DFT results

Sn2Ge3SSe4 (Cm) / MACE-MPA-0 (machine-learned potential) / volume per atom 24.7 Å3/atom
LuYO3 (P3m1) / MACE-MPA-0 (machine-learned potential) / volume per atom 13.3 Å3/atom
Mg2ZnO3 (I4/mmm), +1.5% biaxial strain in the (001) plane / rigid-ion Morse (force field) / volume per atom 9.6 Å3/atom
TiCo (Pm-3m), -4.5% equibiaxial strain in (001), other strain components zero / LDA (remark: not the ground state) / electronic DOS in a window of about ±0.2 eV centered on the Fermi energy 1.184 states/eV per atom / mean carrier speed at the Fermi energy 3.406 10⁵ m/s / E_strained − E_unstrained 79.34 meV per atom / avg. in-plane stress (+ = tension) -24.22 GPa
TaSi3C4 (P3m1) / TPSS / calculated bandgap 0.00 eV
B8NAs4Sb3 (P3m1) / PET-OMat-S (machine-learned potential) (remark: without LO-TO splitting) / maximum zone-center phonon frequency (no LO-TO splitting) 874 cm⁻¹
cubic Laves phase Au2Pb, +2.4% (110) biaxial strain / GGA-PBEsol / lowest zone-center optical phonon frequency (negative if imaginary) -27.23 cm⁻¹
enargite Cu3AsS4, +1.6% equibiaxial strain in (001), other strain components zero / PBEsol+D3(BJ) / E_strained − E_unstrained 5.578 meV per atom / avg. in-plane stress (+ = tension) 3.077 GPa
TaNb3N4 (Pmm2) / GGA-PBE (remark: doubtful) / average high-frequency dielectric constant 23.12 / long-wavelength index of refraction (isotropic average) 4.809
SrZrAl8 (C2/m) / r²SCAN / mass per unit volume 3.257 g/cm3 / mean nearest-neighbour distance 2.740 Å / lattice parameter a 12.75 Å / cell length b 4.543 Å / lattice parameter c 7.390 Å / angle β between the conventional lattice vectors a and c 109.9 deg
CuPt-ordered GaAlAs2, -0.75% [0001] uniaxial strain / GGA-PBE / E_strained − E_unstrained 0.509 meV per atom / uniaxial stress σ (positive in tension) -0.914 GPa
Mg2TlAlBr8 (Cmmm) / PBE+D4 / harmonic mean of the directional hole effective masses 0.527 mₑ
MgHgZn2Te4 (P-4m2), -0.75% [100] uniaxial strain / PET-OMat-S (machine-learned potential) / lowest zone-center optical phonon frequency (negative if imaginary) 28.89 cm⁻¹
Ni6SiS2 (I4mm) / GGA-PBEsol / electronic DOS in a window of about ±0.2 eV centered on the Fermi energy 0.565 states/eV per atom
MgAg2 (P63/mmc) / optB88-vdW / volume per atom 20.0 Å3/atom
W2MoS4Se2 (P3m1), +2% [0001] uniaxial strain, lateral dimensions fixed / HSE06@PBE / calculated bandgap 1.28 eV
Ni3PdSi4 (Pm), -1.2% uniaxial strain along [010] / GGA-PBEsol / distance from Si to its farthest first-shell neighbor 2.745 Å / mean lateral strain ε_lat 0.569 %
Bi4As (I4/mmm) / GGA-PBE / B0 25 GPa
niobyl arsenate (P4/nmm), with the lattice vectors of NbPO5 / GGA-PBEsol / static dielectric constant κ 14.2
Ti2Au3In3 (Amm2) / GGA-PBE / calculated bandgap 0.00 eV
CaPd2As2 (I4/mmm), -4.5% (001) biaxial strain / r²SCAN / lowest zone-center optical phonon frequency (negative if imaginary) 48.59 cm⁻¹
CdPbZr2S6 (Pmm2) / r²SCAN / volume per atom 26.7 Å3/atom
TaPdGe (P4/nmm) / r2SCAN+rVV10 / electronic DOS in a window of about ±0.2 eV centered on the Fermi energy 0.639 states/eV per atom
FeCo3S8 (R-3), -1% biaxial strain in the (0001) plane / GGA-PBE / volume per atom 13.5 Å3/atom